Simulation summary

- Ba3 Ge2 O6 Sr1 (space group P-3m1): HSE06 lattice constant a 6.067 angstrom, unit-cell parameter c 7.008 angstrom, D_calc 5.508 g/cm^3, average nearest-neighbour interatomic distance 2.145 angstrom, minimum distance from O to its nearest neighbors 1.839 angstrom, longest O–neighbour distance in the first coordination sphere 1.839 angstrom
- Ta3HgN (space group Cmcm): PBEsol mean atomic volume 15.3 A^3/atom